Calculations on a surface N atom (bonded to 3 Si, and to Ru of the adsorbate; 1.1 Å below the adsorbate-free surface's top heavy atom) beside the adsorbed product of the step N-H* + Ru(EtCp)2 → N-Ru(EtCp)* + EtCpH on Si3N4(0001) (β phase, NH2: 6.0 nm⁻², NH: 6.0 nm⁻²) (at a coverage of 0.67/nm²) with PBEsol ΔSCF on r²SCAN+rVV10 geometries (remark: its lab check passed, but had no case like this; the product may have lower forms) yield a core-level N 1s binding energy (from the vacuum level of the adsorbate-free surface, calibrated to one measured line) of 401.10 eV and a core-level N 1s binding-energy shift (relative to the substrate's own line) of 0.55 eV. With PBEsol ΔSCF on r²SCAN+rVV10 geometries, we obtain for an N atom (bonded to 2 C and Zr; one of 2 alike) of intact adsorbed Zr(NMe2)4 on hydroxylated m-HfO2(-111) with terminal and bridging OH coverages of 2.3 and 2.3 nm⁻² (at a coverage of 0.76/nm²) (remark: its lab check passed, but had no case like this; at best metastable, as a reacted form is lower) a core-level N 1s binding energy (from the vacuum level of the adsorbate-free surface, calibrated to one measured line) of 402.85 eV. With r²SCAN ΔSCF on r²SCAN+rVV10 geometries, we obtain for an N atom (in a molecule with no bond to the surface; bonded to 2 C and Hf; one of 4 alike) of intact adsorbed Hf(NEtMe)4 on α-cristobalite SiO2(101) surface with 4.9 single silanol groups per nm² (at a coverage of 0.61/nm²) (remark: its lab check passed, but had no case like this; at best metastable, as a reacted form is lower) a core-level N 1s binding energy (from the vacuum level of the adsorbate-free surface, calibrated to one measured line) of 402.96 eV. Calculations on an N atom (bonded to H and 2 C) of intact adsorbed pyrrole on clean (0001) face of Al2O3 in the alpha phase (at a coverage of 0.73/nm²) with PBEsol ΔSCF on r²SCAN+rVV10 geometries yield a core-level N 1s binding energy (from the vacuum level of the adsorbate-free surface, calibrated to one measured line) of 405.90 eV. With r²SCAN ΔSCF on r²SCAN+rVV10 geometries, we obtain for an N atom (in C9H17N2Zr; bonded to 2 C and Zr, and to Ir of the surface; one of 2 alike) of reacted ZrCp(NMe2)3 (split into C9H17N2Zr (on Ir) and C2H6N (on Ir)) on clean Ir(111) (at a coverage of 0.98/nm²) (remark: its lab check passed, but had no case like this; other products may be lower) a core-level N 1s binding energy (from the Fermi level, calibrated to one measured line) of 398.64 eV. Calculations on a surface N atom (bonded to 2 H and Al, and to B of the adsorbate; donating 3 H bonds to N; 0.2 Å above the adsorbate-free surface's top heavy atom) beside intact adsorbed BCl3 on AlN(0001) with 75% NH2 and 25% NH3 on the top-layer Al sites (at a coverage of 1.00/nm²) with HSE06 ΔSCF on r²SCAN+rVV10 geometries (remark: its lab check passed, but had no case like this; the slab has an unscreened polarization field; the slab's own field lowers the top's lines by roughly 0.55 eV against the substrate's) yield a core-level N 1s binding energy (from the vacuum level of the adsorbate-free surface, calibrated to one measured line) of 402.74 eV and a core-level N 1s binding-energy shift (relative to the substrate's own line) of 1.98 eV.